* diamond cubic Si (space group Fd-3m), Zn on Si's site next to interstitial H, charge 0, C1 but nearly Cs symmetry, local vibrational mode: the highest of 2, mainly a stretch of Si-H: r2SCAN meta-GGA (remark: a nearby empty level may soften the modes too much; rough, as the stretch pulls hard on its neighbours) harmonic frequency ω 2285 cm-1, harmonic vibrational frequency (64-site supercell, single k-point) 2220 cm-1, harmonic frequency with the defect's H replaced by D 1634 cm-1, harmonic wavenumber for ²⁸Si → ³⁰Si substitution at a site 1.49 Å from the H atom of the defect 2284 cm-1
* α-cristobalite SiO₂(101) surface with 4.9 single silanol groups per nm², band of the bend of OH bonded to Mo and Si (one mode per cell) at the reacting site after the step Mo(CO)6 → Mo(CO)5* + CO, slab model with a cell area of 1.6 nm²: rev-vdW-DF2 (remark: such values missed their lab check in r2SCAN+rVV10; the product may have lower forms) harmonic frequency ω 1129 cm-1